First-principles data

pristine α-Al2O3(0001), ordered monolayer of the thiol C6HF5S (R-SH → RS* + H*, R = pentafluorophenyl, H* on a surface anion), areal density 3.41 nm⁻², 2-molecule supercell; rev-vdW-DF2 (remark: not checked against measurements); monolayer formation energy per molecule from the uncoated substrate and the vapor (negative values favorable) -1.84 eV; areal reaction energy ΔE/A (uncoated surface and gas as reference, ΔE < 0 favorable) -6.3 eV/nm²
clean (101) facet of anatase-phase TiO2, ordered monolayer of the amine C18H39N (R-NH2 → RNH2*, R = octadecyl), areal density 2.58 nm⁻², 1-molecule supercell; rev-vdW-DF2 (remark: not checked against measurements); monolayer formation energy per molecule from the uncoated substrate and the vapor (negative values favorable) -2.67 eV; areal reaction energy ΔE/A (uncoated surface and gas as reference, ΔE < 0 favorable) -6.9 eV/nm²
bare monoclinic HfO2(-111), ordered monolayer of the thiol C12H10S (R-SH → RS* + H*, R = biphenyl-4-yl, H* on a surface anion), 2.29 molecules per nm², 1 per cell; rev-vdW-DF2 (remark: not checked against measurements); monolayer formation energy per molecule from the uncoated substrate and the vapor (negative values favorable) -2.33 eV; areal reaction energy ΔE/A (uncoated surface and gas as reference, ΔE < 0 favorable) -5.3 eV/nm²
unmodified TiN (100) surface, ordered monolayer of the thiol C10H5F17S (R-SH → RS* + ½ H2, R = 1H,1H,2H,2H-perfluorodecyl), areal density 2.8 nm⁻², 1-molecule supercell; r2SCAN+rVV10 on rev-vdW-DF2 geometries (remark: not checked against measurements); monolayer formation energy per molecule from the uncoated substrate and the vapor (negative values favorable) -2.16 eV; bare-substrate work function 2.80 eV
(111) face of bare copper, ordered monolayer of the amine C8H19N (R-NH2 → RNH2*, R = octyl), areal density 5.21 nm⁻², 2-molecule supercell; optB88-vdW on rev-vdW-DF2 geometries (remark: not checked against measurements; not every molecule is bonded to the surface); monolayer formation energy per molecule from the uncoated substrate and the vapor (negative values favorable) -1.46 eV
α-cristobalite SiO2(101) with 4.9 single silanols per nm², ordered monolayer of the aminosilane C11H19NSi (O-H* + R-SiMe2(NMe2) → O-SiMe2R* + HNMe2, R = benzyl), 2.45 molecules per nm², 2 per cell; optB88-vdW on rev-vdW-DF2 geometries (remark: not checked against measurements); monolayer formation energy per molecule from the uncoated substrate and the vapor (negative values favorable) -1.36 eV
(110) face of bare tungsten, ordered monolayer of the sulfonic acid C4H10O3S (R-SO3H → RSO3* + ½ H2, R = butyl), areal density 4.72 nm⁻², 1-molecule supercell; rev-vdW-DF2 (remark: not checked against measurements); monolayer formation energy per molecule from the uncoated substrate and the vapor (negative values favorable) -2.75 eV; areal reaction energy ΔE/A (uncoated surface and gas as reference, ΔE < 0 favorable) -13.0 eV/nm²; bare-substrate work function 5.09 eV
(0001) face of bare ruthenium, ordered monolayer of the alkyne C20H38 (R-C≡CH → RCC* + ½ H2, R = octadecyl), areal density 4.54 nm⁻², 2-molecule supercell; optB88-vdW on rev-vdW-DF2 geometries (remark: not checked against measurements); monolayer formation energy per molecule from the uncoated substrate and the vapor (negative values favorable) -4.35 eV